r2SCAN+U predicts that the point defect v_Ba⁰ in Ba₂MnO₃ (#15) (8f position, fractional coordinates 0.23, 0.21, 0.35, barium-rich environment) has a defect formation energy of 4.35 eV.

r2SCAN gives the point defect v_P⁰ in YPS (#62) (P-rich chemical potentials) a defect formation energy of 1.56 eV.

r2SCAN gives the point defect v_Pd⁰ in La₃Pd₄Ge₄ (#71) (under Pd-rich conditions, 4i site with fractional coordinates 0, 0, 0.25) a defect formation energy of 1.68 eV.

r2SCAN+rVV10 predicts that the point defect v_Ba⁰ in BaLa₂Te₄ (#62) (Ba-rich chemical potentials) has a defect formation energy of 6.11 eV.

r2SCAN predicts that the point defect v_Ru⁰ in Ba₄La₂RuSbO₁₂ (#12) (Ru-rich chemical potentials) has a defect formation energy of 9.54 eV.

r2SCAN gives the point defect v_B⁰ in Mg₂Rh₅AlB₂ (#127) (B-rich chemical potentials) a defect formation energy of 1.87 eV.

r2SCAN+rVV10 predicts that a neutral Bi vacancy in BiSbTe3 (R3m) (Bi-rich) has a defect formation energy of 1.67 eV.

r2SCAN predicts that the point defect v_Zr⁰ in ScZr₆Co₂ (#71) (zirconium-rich environment, lattice site 8n at (x, y, z) = (0.31, 0.2, 0)) (remark: ends as Sc on Zr's site beside a vacancy of Sc) has a defect formation energy of 1.02 eV.

r2SCAN predicts that the point defect v_Se⁰ in CaCuSeF (#129) (Se-rich chemical potentials) has a defect formation energy of 2.82 eV.

r2SCAN predicts that a neutral Eu vacancy in EuMgH4 (Cmc21) (Eu-rich) has a defect formation energy of 2.73 eV.

r2SCAN gives the point defect v_Si⁰ in Lu₂Si₂O₇ (lutetium pyrosilicate) (#96) (Si-rich chemical potentials) a defect formation energy of 13.08 eV.

r2SCAN gives the point defect v_Hg⁰ in stannite Cu₂HgSnSe₄ (Hg-rich chemical potentials) a defect formation energy of 0.88 eV.